Calculated properties

Formula & Space group & Case & Method & Mean outward NN displacement Δr around the defect [Å] & Largest displacement of a host atom [Å] \\
\hline
Ga$_3$AsSb$_2$ & Imm2 & As$_\text{Ga}^{×}$ center (next to 2 As and 2 Sb), periodic cell with 30 atoms & DFT (PBEsol) & 0.106 & 0.221 \\
PtPd$_3$Ge$_4$ & Pm & Ge$_\text{Pt}^{×}$ center, periodic cell with 32 atoms & DFT (PBE) & 0.052 & 0.141 \\